Compound & Symmetry & Method & Result \\
\hline
ScPd4Zn5 & P4/mmm & DFT-r2SCAN & K 133 GPa \\
K3CePu3Se8 & R-3m & r2SCAN+rVV10 & Pu–Se nearest-neighbor distance 2.90 Å; Ce–Se nearest-neighbor distance 2.92 Å; K–Se nearest-neighbor distance 3.30 Å \\
Rb3SrMn2F9 & P-3m1 & r2SCAN+U & total magnetic moment per atom 0.00 Bohr magnetons per atom \\
In4SbSe3 & I4/mmm & r2SCAN+rVV10 & In–Se nearest-neighbor distance 2.86 Å; In–Sb nearest-neighbor distance 2.95 Å \\